LAK predicts that Mo2 Zr5 [No. 139] has a mean density of states in a window of roughly ±0.2 eV centred on E_F of 1.428 states/eV per atom. MACE-MPA-0 (machine-learned potential) gives Au1 Ba4 Ga1 [No. 123] a minimum optical phonon frequency ω_min at the Γ point (imaginary modes negative) of 22.46 cm⁻¹. r2SCAN predicts that Cr3 Rh1 [No. 221] has a minimum optical phonon frequency ω_min at the Γ point (imaginary modes negative) of 159.6 cm⁻¹. r2SCAN gives Ru1 Ta1 Ti2 [No. 123] a ΔE_f of -0.40 eV per atom. In the lab, unstrained Al4SiC4 (hexagonal, P63mc) shows a density of 3.03 g/cm³. In the lab, unstrained Al4SiC4 (8H, P63mc) shows a = 3.277, c = 21.676 Å (X-ray diffraction). r2SCAN gives α-Al4SiC4 (under uniaxial strain of +0.75% in the [11-20] direction) a lattice parameter c of 21.67 angstrom, a volumetric mass density of 3.019 g cm⁻³, an avg. NN distance r_NN of 1.937 angstrom, a shortest Al–neighbor distance in the first coordination shell of 1.909 angstrom and an average transverse strain of -0.148 %. PBEsol on HSE06 bands + spin-orbit coupling predicts that SnSiGe2 [P-4m2] (at 2 GPa) has a hole mobility μ_h at 300 K (averaged over directions) of 3371 cm2/V·s and a hole mobility in the ab plane at 300 K of 3470 cm2/V·s. PBEsol gives Ag3SiF7 [Cm] (+4.5% biaxial strain in the (100) plane) (remark: doubtful: the result may have an error that comes from the set-up or the analysis) a perpendicular strain ε_⊥ along the (100) normal of -6.714 %. PBEsol predicts that Al1 Cu1 La1 Si2 [No. 107] (at the lattice parameters of LaPtAlSi2) has a ρλ figure of merit for c-axis transport of 44.23 10⁻¹⁶ Ω m². SCAN+rVV10 predicts that Ga2AlBN4 [P-42m] (+2.25% shear strain between [100] and [001]) has an energy difference ΔE with respect to the unstrained lattice of 3.189 meV per atom and a τ of 4.461 GPa. LAK predicts that Co2NiSi3P6 [C2] has a mean density of states in a window of roughly ±0.4 eV centred on E_F of 0.466 states/eV per atom. LDA gives Al2 Ga4 In1 Sb7 [No. 160] (remark: doubtful: it includes the strain energy of another functional's geometry) a ΔE_f of -0.14 eV per atom. PBEsol predicts that Ca1 Cd1 O8 Sn3 [No. 8] (at the lattice parameters of SrCaSn3O8) has a computed VBM–CBM gap of 1.69 eV. GFN1-xTB (tight binding) predicts that CaF2-type nickel disilicide ((001) plane strained biaxially by +1%) has an energy difference ΔE with respect to the unstrained lattice of -0.251 meV per atom and an avg. in-plane stress (+ = tension) of -0.068 GPa. SevenNet-l3i5 (machine-learned potential) gives Cr1 V4 [No. 87] an average volume per atom of 13.0 Å3/atom. r2SCAN+SOC gives Au1 Cd1 Ni2 [No. 123] (under uniaxial strain of +0.5% in the [100] direction) a mean density of states in a window of roughly ±0.2 eV centred on E_F of 0.906 states/eV per atom, an average band velocity magnitude at E_F of 2.912 10⁵ m/s, an energy difference ΔE with respect to the unstrained lattice of 0.000 meV per atom and a uniaxial stress σ (positive in tension) of 0.334 GPa. vdW-DF gives Ca2 La1 Rh1 Sr1 [No. 123] a ΔE_f of -0.36 eV per atom. HSE06 predicts that C2 Ge3 La2 Si1 W4 [No. 107] (uniaxial ε_[110] = +1.6%, ε_⊥ = 0) has a mean density of states in a window of roughly ±0.4 eV centred on E_F of 0.301 states/eV per atom, an energy difference ΔE with respect to the unstrained lattice of 5.591 meV per atom and a uniaxial stress σ (positive in tension) of 6.534 GPa. CHGNet 0.3.0+D3(BJ) (machine-learned potential) predicts that Nb2O2IBr3 [P1] (+3% uniaxial strain along [010]) (remark: doubtful: it relaxed to a cell whose proportions differ from the given one's by over 8%) has a minimum optical phonon frequency ω_min at the Γ point (imaginary modes negative) of 23.86 cm⁻¹. CHGNet 0.3.0 (machine-learned potential) predicts that Ga1 O3 V1 [No. 148] (remark: doubtful: the cell is unstable against strain in DFT) has a bulk elastic modulus of 161 GPa. LDA predicts that ZrFePt2 [C2/m] has a net magnetization of 0.46 μB/atom. r2SCAN predicts that Al1 In1 O6 Y2 [No. 8] has a Γ-point frequency of the computational cell's topmost phonon branch of 729.8 cm⁻¹ and a formation energy referenced to the P63cm phases of YInO3 and YAlO3 of -4.663 meV per atom. SG4 predicts that Mg2CdZnO4 [Pmmm] has a computed VBM–CBM gap of 0.62 eV. Stillinger-Weber (force field) gives Cd2STe [I-42d] (remark: without LO-TO splitting) an ω_max(Γ) of 358 cm⁻¹. BEEF-vdW gives Hf1 Pt1 S8 Sn2 [No. 12] ((100) plane strained biaxially by +3%) a computed E_g (direct) of 0.959 eV.